1. sodium boride (Na<sub>3</sub>B<sub>20</sub>) [#65], r2SCAN structure, axes c < a < b: LAK average Fermi velocity 6.88 ×10⁵ m/s
2. Ta<sub>5</sub>Ge<sub>3</sub>B [#193], r2SCAN structure: DFT-r2SCAN average Fermi velocity 4.60 ×10⁵ m/s
3. CaAuAl [Pnma], r2SCAN structure, axes b < a < c: LAK average Fermi velocity 6.90 ×10⁵ m/s
4. Li<sub>3</sub>Au intermetallic [#225], r2SCAN structure: r²SCAN+SOC (remark: the lattice has imaginary phonons at 295 K in one or more functionals) average Fermi velocity 8.93 ×10⁵ m/s
5. LiRhSn<sub>4</sub> intermetallic [#140], r2SCAN structure: DFT-HSE06 average Fermi velocity 8.54 ×10⁵ m/s
6. SrSn<sub>3</sub> intermetallic [#166], r2SCAN structure: r²SCAN+SOC average Fermi velocity 5.89 ×10⁵ m/s
7. tungsten (W) [#229], r2SCAN structure: DFT-HSE06 average Fermi velocity 11.5 ×10⁵ m/s
8. Sr<sub>3</sub>Ir<sub>4</sub>Sn<sub>4</sub> intermetallic [#217], r2SCAN structure: DFT-HSE06 average Fermi velocity 3.09 ×10⁵ m/s